Simulation summary

DFT (PBEsol) gives Mn2CoMg in F-43m, no. 216 (fixed Mn2CoAl cell) (remark: doubtful) a density of states within about 0.2 eV of the Fermi level of 1.138 states/eV per atom, a mean Fermi velocity of 1.452 10⁵ m/s, a spin polarisation near the Fermi level of 86.87 % and a largest spin moment on one atom of 2.298 μB.

MS2 gives WTa5Al2 in P-4m2, no. 115 (remark: doubtful: the average over energy may be far from the value at the Fermi level itself, and can even change the other way) a density of states within about 0.2 eV of the Fermi level of 1.304 states/eV per atom.

r2SCAN meta-GGA predicts that Ta4SnC2As in P-6m2, no. 187 (biaxial ε_∥ = +0.8%, (0001) plane) has a density of states within about 0.2 eV of the Fermi level of 0.344 states/eV per atom, an energy relative to the unstrained cell of 1.334 meV/atom and a mean in-plane stress, positive in tension of 2.023 GPa.

LDA (VWN) gives In3Ag2Co2Sb3 in P3m1, no. 156 (pressure: 8 GPa) a density of states within about 0.2 eV of the Fermi level of 0.499 states/eV per atom.

r2SCAN meta-GGA predicts that SrCaCo4As4 in I422, no. 97 has a density of states within about 0.2 eV of the Fermi level of 0.503 states/eV per atom.

DFT (PBEsol) gives LiNbPt2 in P4/mmm, no. 123 a density of states within about 0.2 eV of the Fermi level of 0.598 states/eV per atom.

HSE06 hybrid DFT gives Rh ([110] axis strained uniaxially by +2%) a density of states within about 0.2 eV of the Fermi level of 0.908 states/eV per atom and a mean Fermi velocity of 7.805 10⁵ m/s.

r2SCAN meta-GGA predicts that Ti3Ir3Ge2Si in P-62m, no. 189 (remark: doubtful: the average over energy may be far from the value at the Fermi level itself, and can even change the other way) has a density of states within about 0.2 eV of the Fermi level of 0.670 states/eV per atom.

DFT (PBEsol) predicts that Sr2Pt3AuPb4 in P-4m2 has a density of states within about 0.2 eV of the Fermi level of 0.489 states/eV per atom.

DFT-LDA gives TaW2S6 in Cm, no. 8 ([010] axis strained uniaxially by -1.6%) a density of states within about 0.2 eV of the Fermi level of 0.316 states/eV per atom.

SCAN+rVV10 gives MgHg2S3 in P-3m1 (on the lattice of MgHg2Se3) (remark: doubtful: the average over energy may be far from the value at the Fermi level itself, and can even change the other way) a density of states within about 0.2 eV of the Fermi level of 0.370 states/eV per atom.

WC predicts that 211 MAX phase Ta2AlC has a density of states within about 0.2 eV of the Fermi level of 0.345 states/eV per atom.

rSCAN predicts that Pd2Cd in P6_3/mmc, no. 194 has a density of states within about 0.2 eV of the Fermi level of 0.296 states/eV per atom.

AM05 predicts that Nb3Au2 in I4/mmm, no. 139 (biaxial ε_∥ = +1%, (001) plane) has a density of states within about 0.2 eV of the Fermi level of 0.680 states/eV per atom.

DFT (PBEsol) gives Fe2PdMn6 in C2/m (+1.6% biaxial strain in the (001) plane, other dimensions held) (remark: not the ground state; doubtful) a density of states within about 0.2 eV of the Fermi level of 1.219 states/eV per atom, a spin polarisation near the Fermi level of 4.11 %, a largest spin moment on one atom of 2.249 μB, an energy relative to the unstrained cell of 8.542 meV/atom and a mean in-plane stress, positive in tension of 7.366 GPa.

rSCAN gives EuPtGe3 in I4mm, no. 107 (fixed EuCoGe3 cell) (remark: doubtful: the average over energy may be far from the value at the Fermi level itself, and can even change the other way) a density of states within about 0.2 eV of the Fermi level of 0.476 states/eV per atom and a spin polarisation near the Fermi level of 41.89 %.

GW (G0W0@PBEsol) predicts that hexagonal close-packed Al (pressure: 5 GPa) has a density of states within about 0.2 eV of the Fermi level of 0.394 states/eV per atom and a mean Fermi velocity of 14.70 10⁵ m/s.

r2SCAN meta-GGA gives a 2D slab of Si5P (fixed As5P cell) (remark: doubtful: it relaxed to a cell whose proportions differ from the given one's by over 8%) a density of states within about 0.2 eV of the Fermi level of 0.244 states/eV per atom.

r2SCAN meta-GGA predicts that La4Pt3Zn in Pmm2, no. 25 has a density of states within about 0.2 eV of the Fermi level of 0.793 states/eV per atom.

N12 predicts that Zr2ZnO in Cmcm, no. 63 has a density of states within about 0.2 eV of the Fermi level of 0.485 states/eV per atom.

DFT-LDA predicts that CrAl in P4/nmm, no. 129 has a density of states within about 0.2 eV of the Fermi level of 0.519 states/eV per atom, a mean Fermi velocity of 3.491 10⁵ m/s, a shear modulus (Hill average) of 107.8 GPa, a Young's modulus (Hill average) of 268.5 GPa, an elastic constant C11 of 327.6 GPa and an elastic constant C12 of 107.2 GPa.

DFT (PBEsol) gives BaMnNiP2 in I-4m2 (+4.5% shear strain between [001] and [100]) a density of states within about 0.2 eV of the Fermi level of 0.524 states/eV per atom, an energy relative to the unstrained cell of 6.240 meV/atom and a shear stress of 2.529 GPa.

MS-PBEl predicts that B4N2PAs in P3m1 has a density of states within about 0.2 eV of the Fermi level of 0.043 states/eV per atom.

r2SCAN+SOC predicts that CuCo in Pmma, no. 51 has a density of states within about 0.2 eV of the Fermi level of 0.612 states/eV per atom, a largest spin moment on one atom of 1.893 μB and a largest orbital moment on one atom, in size of 0.072 μB.